TiPt3Ag2 (P2/m) by r2SCAN -> electronic density of states near the Fermi level (within about 0.4 eV) 0.423 states/eV per atom
Sc5TeSe5 (P-1), Cl substituting for Se (site 3 of 3), 1 in 15 by PBEsol -> energy of substitution 0.4 eV